DFT results

harmonic transition-state theory on optB88-vdW//rev-vdW-DF2 gives the decomposition of SiH2Br2* into SiHBr2* and H* over the Mo/Si-terminated (110) facet of MoSi2 in its tetragonal phase (remark: the same calculation in rev-vdW-DF2 missed its lab check on barriers; it probably has a faster way to split; no saddle was found on the path) a log10(k1/s⁻¹), forward step, T = 200 °C of 13.0, a log10(k1/s⁻¹), forward step, T = 300 °C of 13.1, a log10(k1/s⁻¹), forward step, T = 400 °C of 13.1, a log10 of the reverse reaction rate per site in s⁻¹ at unit coverages and 300 °C of 11.8 and a log10 of the probability of reaction per surface impingement from the gas at 300 °C of 0.0.
harmonic transition-state theory on RPBE//rev-vdW-DF2 gives the bond scission of adsorbed CHCHCCHCHCHCO that gives CHCHCCHCHCHC* and O* on rhodium (100) a log10(k1/s⁻¹), forward step, T = 200 °C of -2.6, a log10(k1/s⁻¹), forward step, T = 300 °C of 0.1, a log10(k1/s⁻¹), forward step, T = 400 °C of 2.0 and a log10 of the reverse reaction rate per site in s⁻¹ at unit coverages and 300 °C of 1.9.
harmonic transition-state theory on r²SCAN+rVV10//rev-vdW-DF2 gives Hf(HI)(NH)I2* dissociation into Hf(NH)I2* and HI* on the Hf/N-terminated HfN(100) surface (remark: the same calculation in rev-vdW-DF2 missed its lab check on barriers; freeing the products takes more than this barrier; a reactant or product has no intact minimum) a log10(k1/s⁻¹), forward step, T = 200 °C of 10.5, a log10(k1/s⁻¹), forward step, T = 300 °C of 10.9 and a log10(k1/s⁻¹), forward step, T = 400 °C of 11.2.
harmonic transition-state theory on RPBE//rev-vdW-DF2 gives the reaction Ni(C2H5)Cl* + H* → NiCl* + C2H6* on Al-terminated NiAl(100) a common logarithm of the rate constant of the forward reaction in s⁻¹ per site, at 200 °C and unit coverages of 3.8, a common logarithm of the rate constant of the forward reaction in s⁻¹ per site, at 300 °C and unit coverages of 5.5, a common logarithm of the rate constant of the forward reaction in s⁻¹ per site, at 400 °C and unit coverages of 6.7 and a log10 of the reverse reaction rate per site in s⁻¹ at unit coverages and 300 °C of 4.1.
harmonic transition-state theory on rev-vdW-DF2 predicts that the reaction CN* → C* + N* on Ir(211) precovered with 3.7 CHC per nm² (surface cell area 1.09 nm²) (remark: this method missed its lab check on clean surfaces' barriers; the barrier may be far too high, as the path may not begin at the reactant's lowest pose; the layer rearranges into a higher form than its reference, and a lower one may exist; the search may have missed a lower arrangement of the layer) has a log10(k1/s⁻¹), forward step, T = 200 °C of -9.3, a log10(k1/s⁻¹), forward step, T = 300 °C of -5.5, a log10(k1/s⁻¹), forward step, T = 400 °C of -2.9 and a log10 of the reverse reaction rate per site in s⁻¹ at unit coverages and 300 °C of 0.3.
harmonic transition-state theory on rev-vdW-DF2 gives the reaction Zr(CH3)(Cp)* → Zr(CH3)* + (Cp)* on Al-terminated D023-ZrAl3(110) (remark: this method missed its lab check on barriers) a log10(k1/s⁻¹), forward step, T = 200 °C of -10.6, a log10(k1/s⁻¹), forward step, T = 300 °C of -6.2, a log10(k1/s⁻¹), forward step, T = 400 °C of -3.1 and a log10 of the reverse reaction rate per site in s⁻¹ at unit coverages and 300 °C of 4.3.
harmonic transition-state theory on RPBE//rev-vdW-DF2 gives the reaction Ru(C6H6)(tmm)* → Ru(tmm)* + C6H6* on Ru(0001) precovered with 10.1 H per nm² (1.59 nm² cell, tmm: trimethylenemethane) (remark: the search may have missed a lower arrangement of the layer; DFT didn't follow the whole path; may be too fast, as any rise to the separated fragments isn't counted; the reactant is unbound in this method, so this means little) a log10(k1/s⁻¹), forward step, T = 200 °C of 3.8, a log10(k1/s⁻¹), forward step, T = 300 °C of 5.4 and a log10(k1/s⁻¹), forward step, T = 400 °C of 6.5.
harmonic transition-state theory on rev-vdW-DF2 gives Cl loss from SiCl2I2* to give SiClI2* and Cl* on the Si-terminated (210) facet of HfSi (axis convention b < c < a) (remark: this method missed its lab check on barriers; a pose with a barely broken bond is lower; it probably has a faster way to split) a log10(k1/s⁻¹), forward step, T = 200 °C of 11.6, a log10(k1/s⁻¹), forward step, T = 300 °C of 11.9 and a log10(k1/s⁻¹), forward step, T = 400 °C of 12.0.
harmonic transition-state theory on optB88-vdW//rev-vdW-DF2 predicts that the reaction SiCH3* + H* → CH4* + Si* on Si/Ti-terminated C54-TiSi2(131) (axes a < b < c) (remark: the same calculation in rev-vdW-DF2 missed its lab check on barriers) has a common logarithm of the rate constant of the forward reaction in s⁻¹ per site, at 200 °C and unit coverages of -10.0, a common logarithm of the rate constant of the forward reaction in s⁻¹ per site, at 300 °C and unit coverages of -5.9, a common logarithm of the rate constant of the forward reaction in s⁻¹ per site, at 400 °C and unit coverages of -3.0 and a log10 of the reverse reaction rate per site in s⁻¹ at unit coverages and 300 °C of -8.1.
harmonic transition-state theory on r²SCAN+rVV10//rev-vdW-DF2 predicts that the surface reaction Al(CH3CH(CH2)CH3)Cl(ads) → AlCl(ads) + CH3CH(CH2)CH3(ads) on RuAl(110) with Al/Ru termination (remark: the same calculation in rev-vdW-DF2 missed its lab check on barriers; the slab's lower magnetic state isn't used) has a log10(k1/s⁻¹), forward step, T = 200 °C of 9.9, a log10(k1/s⁻¹), forward step, T = 300 °C of 10.3, a log10(k1/s⁻¹), forward step, T = 400 °C of 10.6 and a log10 of the reverse reaction rate per site in s⁻¹ at unit coverages and 300 °C of 7.9.
harmonic transition-state theory on rev-vdW-DF2 gives the reaction CH2C* → CHC* + H* on Sc/Si-terminated ScSi(010) (axes c < a < b) (remark: this method missed its lab check on barriers) a log10(k1/s⁻¹), forward step, T = 200 °C of 4.7, a log10(k1/s⁻¹), forward step, T = 300 °C of 6.2, a log10(k1/s⁻¹), forward step, T = 400 °C of 7.2 and a log10 of the reverse reaction rate per site in s⁻¹ at unit coverages and 300 °C of 6.3.
harmonic transition-state theory on rev-vdW-DF2 gives SiF2I2* → SiFI2* + F* on the Si-terminated Mo5Si3(110) surface (remark: this method missed its lab check on barriers; the path may rise further; only an estimate, as no saddle converged) a log10(k1/s⁻¹), forward step, T = 200 °C of 11.5, a log10(k1/s⁻¹), forward step, T = 300 °C of 11.6, a log10(k1/s⁻¹), forward step, T = 400 °C of 11.7, a log10 of the reverse reaction rate per site in s⁻¹ at unit coverages and 300 °C of 3.6 and a log10 of the probability of reaction per surface impingement from the gas at 300 °C of -0.7.